First-principles data

PdLaGe [Imm2, no. 44] by a learned potential, quasi-harmonic to first order, on a structure that the potential relaxed and DFT didn't => thermal expansion coefficient along the c axis at 300 K from a machine-learned potential 5.4 ppm/°C
In9Pd2Rh5La [Amm2, no. 38] by a learned potential, quasi-harmonic to first order, on a structure that the potential relaxed and DFT didn't => thermal expansion coefficient along the c axis at 300 K from a machine-learned potential 11.1 ppm/°C
TlRh6Ca4P6 [Im-3m, no. 229] by a learned potential, quasi-harmonic to first order, on a structure that the potential relaxed and DFT didn't => thermal expansion coefficient along the c axis at 300 K from a machine-learned potential 12.7 ppm/°C
Al4Ni3Mo [Im-3m, no. 229] by a learned potential, quasi-harmonic to first order, on a structure that the potential relaxed and DFT didn't => thermal expansion coefficient along the c axis at 300 K from a machine-learned potential 10.5 ppm/°C
Rh5Mg3Si2 [P4/mbm, no. 127] by a learned potential, quasi-harmonic to first order, on a structure that the potential relaxed and DFT didn't => thermal expansion coefficient along the c axis at 300 K from a machine-learned potential 13.7 ppm/°C